When monoclinic MgVI<sub>4</sub> (space group #10) is calculated with rVV10, the volume is 33 Å3/atom.
When tetragonal RbCs<sub>2</sub>TeF (space group #123) is calculated with DFT-HSE06, the volume is 39 Å3/atom.